Computed values

Compound, Space group, Case, Method, Remark, Result
Mg5ZnO6, P-4m2, -, SevenNet-0 (machine-learned potential), -, average volume per atom 15 A^3/atom
GaAl2P2Sb, Cm, -, GGA-PBEsol, -, effective mass of electrons 0.34 mₑ
CuPdAu10, C2/m, -, vdW-DF-cx, doubtful: it includes the strain energy of another functional's geometry, formation enthalpy 0.0 eV/atom
CdSiN2, Pna21, "(010) surface, 16.7 Å film", SCAN+rVV10, -, computed direct band gap 2.122 eV
RuCoCu2, P4/mmm, "(110) facet, 5.3 Å thick film", GGA-PBEsol, -, work function 4.8 eV
MgHfIr2, Fm-3m, "(110) facet, 11.2 Å thick film", GGA-PBEsol, -, computed VBM–CBM gap 0.0 eV
Ti3Pd5, P4/mmm, "beryllium substituting for palladium (next to 2 Pd and 8 Ti), Be doping level: 20%", DFT-LDA, -, DOS near E_F (about ±0.4 eV) 0.539 states/eV per atom
W4MoGe5Si5, P1, "Al substituting for Ge (next to 2 Ge, 3 Si and 5 W), 1 in 10", r²SCAN, -, substitutional energy -0.8 eV
ZnAl2Se4, I41/amd, "P substituting for Se, 1 in 32", MACE-MPA-0 (machine-learned potential), -, substitutional energy 1.5 eV
full-Heusler Co2FeSi, -, "lithium substituting for silicon, 1 of 8 replaced", r2SCAN+rVV10, -, substitutional energy 1.2 eV
diamond-cubic Ge, -, "silver on a lattice site, 1 of 32 replaced", HSE, "doubtful: a missing or small moment may come from starting with too little spin, or none", computed gap between the highest occupied and lowest unoccupied levels 0.000 eV
Nb2Pt, I4/mcm, "(101) surface, 6.0 Å film", GGA-PBEsol, -, DOS near E_F (about ±0.2 eV) 1.114 states/eV per atom